First-principles data

Crystal, Case, Theory, Remark, Phonon frequency f_50 at 50% of the accumulated κ_ph [THz], Phonon mean free path ℓ at which the normalised accumulated κ is 50% [nm]
3C-SiC, "Rh on the Si site, charge state +1, free-carrier scattering neglected, defect concentration 1 × 10²⁰ cm⁻³, T = 300 K, RTA", PBEsol (partly with r2SCAN force constants) + T-matrix and Boltzmann transport, "the same calculation in r2SCAN missed its lab check on dopants that give free carriers; the defect's scattering is probably a little low; may not be converged in the phonon mesh; from a small supercell, whose images affect the defect strongly", 2.8, 520